Calculated properties

| Formula | Space group | Case | Method | Remark | Result |
|---|---|---|---|---|---|
| chalcopyrite BeSiAs2 | - | - | DFT-r2SCAN | - | V/N 18.9 Å³ per atom |
| MgFe2O4 (magnesium ferrite) | Cmcm | (100) face, outermost layer MgFe2O4, subsurface MgFe2O4, from the bulk band edges | r2SCAN+U | - | VBM depth below vacuum 6.10 eV |
| Al2MoO6 | P42/mnm | Al_Mo | r2SCAN with HSE06 band edges | further charges may be stable | number of unpaired electrons in the -1 charge state 0.00; number of unpaired electrons in the -2 charge state 1; number of unpaired electrons in the -3 charge state 0.00 |
| Sr0.25Ba0.75WO4 | I41/a | random alloy | DFT-r2SCAN | - | heat of formation -2.87 eV atom⁻¹ |
| rocksalt lead monoselenide | - | Li_Pb, at the defect's most favorable μ limit | r2SCAN+rVV10 with HSE06 band edges | - | E_form at the VBM (q = 0) 0.17 eV; E_form at the VBM (q = -1) 0.17 eV |
| monoclinic zirconium(IV) oxide | - | nearest-neighbor Hf_Zr–Hf_Zr pair | DFT-HSE06 | - | total magnetisation (charge state 0) 0 μ_B |
| α-Al2O3 | R-3c | Ca on Al's site next to a vacancy of Al | PBE0 | Ca_Al–v_Al(-1) can rearrange into a lower defect; Ca_Al–v_Al can rearrange into a lower defect; v_Al can rearrange into a lower defect | binding energy of the complex (Ca_Al⁻ + V_Al⁰ ⇌ (Ca_Al-V_Al)⁻, energy cost of separating the pair) 1.00 eV |
| Nb5Se4 | I4/m | dilute Fe solute | DFT-r2SCAN | it replaces Nb; with a chemical potential of -0.05 eV for the replaced atom | impurity solution energy relative to its pure element 0.84 eV |
| alpha-strontium metasilicate | - | (10-1) face, outermost layer O, subsurface Sr | DFT-r2SCAN | - | energy of filled surface states above the top of the valence band 0.71 eV; average surface stress (fxx + fyy)/2 (positive in tension) 0.3 N/m |
| LaPd4Pt2 | I4/mmm | (101) face, outermost layer 2 Pd, subsurface Pt | DFT-r2SCAN | - | γ_surf 1.58 J/m^2 |
| Sr5Zr3F22 | P21212 | (011) face, outermost layer 2 F, subsurface F and F, from the bulk band edges | DFT-r2SCAN | - | VBM depth below vacuum 8.87 eV |
| K2Sn(NH2)6 | R-3 | Sb_Sn | r2SCAN with HSE06 band edges | - | number of unpaired electrons in the +1 charge state 0.00; number of unpaired electrons in the 0 charge state 1; number of unpaired electrons in the -1 charge state 0.00 |